Simulation summary

Tl-doped 4H-SiC (P6₃mc, 1.56% of C sites substituted, 7.6×10²⁰ cm⁻³), neutral dopants periodically arranged on hexagonal sites (4 Si neighbors, symmetry 3m), undoped lattice constants from r2SCAN, SOC omitted; r²SCAN (remark: not checked against measurements; another form is close in energy, and other methods may prefer it); calculated mean energy of the second-lowest minority-spin impurity band in the gap (above the valence band edge): 1.78 eV; calculated bottom of the second-lowest minority-spin impurity band in the gap (above the valence band edge): 1.50 eV; calculated top of the second-lowest minority-spin impurity band in the gap (above the valence band edge): 2.01 eV; filling of the second-lowest minority-spin impurity band in the gap: 50 %; share on Tl of the second-lowest minority-spin impurity band in the gap: 31 %; share on Tl's neighbors of the second-lowest minority-spin impurity band in the gap: 25 %
4H-SiC (P6_3mc), B_C-V_C pair, C_k–C_k site pair, M(q = +1) = 0 μ_B, M(q = 0) = 1 μ_B; HISS; mass-weighted displacement ΔQ between the charge states (+1/0): 1.84 amu^½ Å; largest displacement of an atom between the charge states (+1/0): 0.18 Å
one-OH-one-H-per-dimer Ge(100)-(2×1) with all OH on the same side of the row, after 3.1 nm⁻² of the OH is displaced by Cl, reaction OH(surface) + HCl(g) → Cl(surface) + H2O(g), 1.28 nm^2 surface supercell; HSE06//r²SCAN+rVV10 (remark: r2SCAN+rVV10 missed its lab check on metals); mean reaction energy (from zero up to this coverage): -0.62 eV; mean reaction energy (from 2.3 per nm² up to this coverage): -0.64 eV
RuO2 (P42/mnm), Cl trapped at a vacancy of Ru, Cl next to 1 O; r²SCAN (remark: not checked against measurements; run without spin, though r2SCAN would give the crystal moments); binding energy of interstitial Cl to the vacancy (positive if they attract, without zero-point energy): 3.23 eV; binding energy of interstitial Cl to the vacancy (positive if they attract, with zero-point energy): 3.24 eV
gaseous Fe(CO)3(thf), name: tricarbonyl(tetrahydrofuran)iron; G0W0@ωB97X-D3(BJ)//ωB97X-D3(BJ) (remark: not checked against measurements); binding energy of occupied level 7 (counted from the highest, with levels of like energy grouped): 13.0 eV; binding energy of occupied level 8 (counted from the highest, with levels of like energy grouped): 13.3 eV; binding energy of occupied level 9 (counted from the highest, with levels of like energy grouped): 13.5 eV; binding energy of occupied level 10 (counted from the highest, with levels of like energy grouped): 13.6 eV; binding energy of occupied level 11 (counted from the highest, with levels of like energy grouped): 13.8 eV; binding energy of occupied level 12 (counted from the highest, with levels of like energy grouped): 13.8 eV
non-crystalline ZrO2 layer over a non-crystalline Al2O3 underlayer, O atom (bonded to 1 H at 1.01 Å, 1 Al at 1.82 Å and 1 Zr at 2.41 Å; bonded to the added H; 1.0 Å into the amorphous Al2O3 from the interface) at interstitial H (charge +1; 1.8 Å into the amorphous Al2O3 from the interface) in a stack; r²SCAN ΔSCF on HSE06 geometries (remark: atoms' shifts narrowly missed their lab check; one small model of the interface; includes this model's interface dipole); core-level O 1s binding-energy shift (relative to the mean line inside the amorphous ZrO2 without the defect): 2.24 eV
hydroxylated (-111) surface of monoclinic HfO2 (2.3 terminal OH/nm², 2.3 bridging OH/nm², 2.3 H2O/nm²), F atom (in C4F5; bonded to C; F-C 1.31 Å; one of 2 alike) of reacted hexafluorobutadiene (split into F (on Hf) and C4F5 (on O)), coverage 0.76 × 10¹⁴ cm⁻²; r²SCAN ΔSCF on r²SCAN+rVV10 geometries (remark: its lab check passed, but had no case like this; other products may be lower); core-level F 1s binding energy (from the vacuum level of the adsorbate-free surface, calibrated to one measured line): 693.00 eV
gaseous Hf(CH2SiMe3)Cl3, name: trichloro(trimethylsilylmethyl)hafnium; binary-encounter-Bethe (BEB) theory on G0W0 levels//ωB97X-D3(BJ) (remark: not checked against measurements); electron-impact ionization rate coefficient (Maxwellian electrons, kT = 2 eV): 5.7e-16 m³/s; electron-impact ionization rate coefficient (Maxwellian electrons, kT = 3 eV): 5.5e-15 m³/s; electron-impact ionization rate coefficient (Maxwellian electrons, kT = 5 eV): 4e-14 m³/s; electron-impact ionization rate coefficient (Maxwellian electrons, kT = 10 eV): 2.1e-13 m³/s
loss of one H atom from adsorbed CH3OH to the Ru(10-15) surface, leaving CH3O* and H*, at a CO precoverage of 8.9 per nm², cell cross-section 1.35 nm^2; harmonic transition-state theory on optB88-vdW//rev-vdW-DF2 (remark: the same calculation in rev-vdW-DF2 missed its lab check on clean surfaces' barriers; the layer rearranges into a higher form than its reference, and a lower one may exist; the search may have missed a lower arrangement of the layer); log10 of the forward rate constant in s⁻¹ (200 °C): 8.8; log10 of the forward rate constant in s⁻¹ (300 °C): 9.6; log10 of the forward rate constant in s⁻¹ (400 °C): 10.2; log10 of the backward rate constant in s⁻¹ (300 °C, per site at unit coverages): 5.2
the reaction CHCCHCO* → CHCCH* + CO* on Rh(100); optB88-vdW//rev-vdW-DF2 (remark: not checked against measurements); reaction energy (each species adsorbed separately): -0.62 eV
hydrolytic cleavage of the yttrium–oxygen bond of the Y2O3 model compound Y(OH)2(H2O)-OY(OH)2(H2O) by H2O in an aqueous medium, hydrolysis in pure H₂O, 3 explicit waters in addition to the reactants; r²SCAN-D4/SMD//B3LYP-D4 (remark: this method missed its lab check; the change with temperature is unreliable; the metal has fewer neighbors than in many solids, so may react far more easily than its film; the metal may hold too few waters; ωB97M-V's barriers on metals are below measured ones; forms with a further bridge, which can be much lower, were left out); log10 of the Eyring rate per bond in s⁻¹ (80 °C, in pure water): 8.1; log10 of the Eyring rate per bond in s⁻¹ (160 °C, in pure water): 8.7
antipolar Pbca-HfO2 with 6.25% of the host cations replaced by silver and 4.69% of the oxygen sites left vacant to compensate, stress-free, Hf30Ag2O61 SQS supercell, one configuration; HSE06 on r²SCAN+rVV10 geometries (remark: not checked against measurements); energy relative to the polar Pca21 phase: -8.8 meV per formula unit
clean α-Al2O3(0001) surface, Si atom (bonded to 3 H, and to O of the surface) of intact adsorbed SiH3Cl, coverage 0.73 × 10¹⁴ cm⁻²; r²SCAN ΔSCF on r²SCAN+rVV10 geometries (remark: not checked against measurements; partly dissociated, with a bond stretched by over 18%; at best metastable, as a reacted form is lower; a bond of the surface opens); core-level Si 2p3/2 binding-energy shift (relative to Si bonded to 3 H and Cl in gaseous SiH3Cl): -0.53 eV; initial-state part of the Si 2p3/2 shift (relative to Si bonded to 3 H and Cl in gaseous SiH3Cl): 0.71 eV; final-state (screening) part of the Si 2p3/2 shift (relative to Si bonded to 3 H and Cl in gaseous SiH3Cl): -1.24 eV
amorphous mixed oxide of indium, gallium and zinc in the atomic proportions 1:3:2, O atom (bonded to 1 In, 1 Ga and 1 Zn; 3.76 Å from the defect) at interstitial H (charge +1; as a hydroxyl; nearest metals Ga at 2.4 Å, Zn at 2.6 Å, In at 3.0 Å, Ga at 3.1 Å and Zn at 3.3 Å); HSE06 on r²SCAN geometries (remark: such values missed their lab check; a learned potential made the glass); quadrupole coupling C_Q of ¹⁷O: 6.16 MHz
Al3Ti (I4/mmm), Os_Ti defect; r²SCAN; Bader charge of Os: -3.84 e; magnetic moment of Os: 0 μB; relaxation volume: -8.2 Å³; shortest Os-Al distance: 2.67 Å
single zinc adatom on a bare RuAl(110) surface; RPBE (remark: the same calculation in r2SCAN+rVV10 missed its lab check on barriers); hopping diffusion barrier in the easiest direction: 0.232 eV; hopping diffusion barrier in the second easiest direction: 0.548 eV